A (010) slab of SrFe₂ZrO₆ (Pmn2₁) (11.0 Å film) was studied in HSE06 (remark: not the ground state; doubtful: the cells may be in different spin or electronic states, so their differences needn't come from the stated change), where its CBM depth below vacuum equals 2.92 eV.
The Y_Pu defect in PuH₃ (P-3m1) (1 in 12) was studied in PBEsol, where its density of states within about 0.4 eV of the Fermi energy equals 1.045 states/eV per atom, its spin polarisation near the Fermi level equals 7.95 %, its total spin magnetic moment of the cell equals 5.025 Bohr magnetons and its largest atomic spin magnetic moment equals 3.981 Bohr magnetons.
Cu2HgGeSTe3 (Cm) was studied in SCAN+rVV10 (remark: doubtful: it includes the strain energy of another functional's geometry), where its heat of formation equals -0.16 eV atom⁻¹.
Within r2SCAN, the neutral Hg_Ag defect (site 1 of 2) in β-Ag₂HgI₄ (35-atom cell) is found to have a total spin magnetic moment of the cell of 0.999 Bohr magnetons and a largest atomic spin magnetic moment of 0.336 Bohr magnetons.
The (10-11) surface of Ir3Cu2 (R-3m) (9.2 Å film) was studied in r2SCAN, where its E_surf equals 2.60 J/m2.
Within r2SCAN, SnPbTi₂O₆ (I4mm) is found to have a threshold energy for strong absorption (10 per micrometer) of 2.809 eV, a reflectance at 589 nm of 21.25 %, a n at 589 nm of 2.711, an extinction coefficient at 589 nm of 0.000, a n at 193 nm of 2.787 and an extinction coefficient at 193 nm of 1.739.
Within MS1, a neutral P-on-As antisite in Al3PAsSb (C222) (72-atom cell, from the pure elements) (remark: doubtful: it includes the strain energy of another functional's geometry) is found to have a defect formation enthalpy ΔHf of -0.24 eV.
Within HSE06, LiNbTe2 (P63/mmc) is found to have a calculated largest gap near EF of 0.857 eV and a calculated HOMO-LUMO gap of 0.857 eV.
P substituting for Se in NaHSe (Ama2) (1 in 16) was studied in PBEsol (remark: doubtful: the result may have an error that comes from the set-up or the analysis), where its largest atomic spin magnetic moment equals 0.118 Bohr magnetons.
Within HSEsol, the Mg_Ti defect in Ti₂TaCo₃ (P4/mmm) (1 in 8) (remark: doubtful: the cells may be in different spin or electronic states, so their differences needn't come from the stated change) is found to have a density of states within about 0.4 eV of the Fermi energy of 0.367 states/eV per atom, a spin polarisation near the Fermi level of 47.73 %, a total spin magnetic moment of the cell of 13.54 Bohr magnetons and a largest atomic spin magnetic moment of 1.667 Bohr magnetons.
Within PBEsol, a (110) slab of Mn₂FeGe (F-43m) (8.0 Å film) (remark: doubtful) is found to have an E_surf of 2.64 J/m2.
A neutral N interstitial in In3Ga2N5 (Cm) (30-atom cell, from the pure elements) was studied in MACE-MPA-0+D3(BJ) (machine-learned potential) (remark: doubtful), where its defect formation enthalpy ΔHf equals 2.25 eV.
Within PBEsol+DMFT, ZrFe₄Si₂ (P4₂/mnm) is found to have a maximum long-time d-shell magnetic moment in the paramagnetic phase of 0.585 Bohr magnetons, an instantaneous d-shell moment (maximum over sites) of 1.832 Bohr magnetons and a quasiparticle mass enhancement factor m*/mb of 1.769.
Nb₅S₄ (I4/m) was studied in r2SCAN, where its atomic volume equals 17.3 Å3/atom.
The W_As defect in TaAs (I4₁md) (25% W) was studied in HSE06, where its calculated HOMO-LUMO gap equals 0.000 eV.
Ti substituting for Zr in Sc2ZrN3 (P-3m1) (1 in 4) was studied in r2SCAN, where its unit-cell edge length a equals 3.178 angstrom, its c equals 7.800 angstrom, its average distance from the impurity site to the 6 nearest atoms equals 2.208 angstrom and its atomic volume change ΔΩ/Ω0 equals -1.902 %.
The Be_Al defect (next to 4 As) in InAl₃As₃Sb (Pm) (1 in 12) was studied in HSE06 (remark: doubtful: it includes the strain energy of another functional's geometry), where its energy of substitution equals 1.51 eV.
Within WC, the (11-20) surface of SrCuGe (P-6m2) (12.5 Å film) is found to have an electron work function of 3.47 eV.
A (10-10) film of Sc₃RhCu₂ (about 8 Å thick ({211} on the underlying cubic axes), with Ag for the outermost Cu) was studied in r2SCAN, where its density of states within about 0.2 eV of the Fermi energy equals 0.761 states/eV per atom.
Within LDA, the Cd_Sc defect in Ba₂ScAgO₄ (P4/mmm) (1 in 4) (remark: doubtful: it includes the strain energy of another functional's geometry) is found to have an energy of substitution of 8.14 eV.
BeCdSn₂P₄ (I-4) was studied in WC, where its calculated band gap equals 0.76 eV.
Cu₃ScAl₂SiSe₈ (P-4) was studied in HSE03, where its calculated band gap equals 2.49 eV.
Mn3Ir (Fm-3m) was studied in r2SCAN, where its unit-cell edge length a equals 6.179 angstrom, its density equals 10.05 g/cm3, its average nearest-neighbor distance ⟨dNN⟩ equals 2.675 angstrom and its average distance from Mn to its 8 nearest neighbors equals 2.675 angstrom. In experiments on Mn3Ir (L12 (AuCu3 type), Pm-3m), the density is 11070 kg/m³, or 11.07 g/cm³.
Within HISS, the Pd_Pt defect in Nb₇Pt (R-3m) (1 in 4) is found to have a density of states within about 0.4 eV of the Fermi energy of 0.586 states/eV per atom.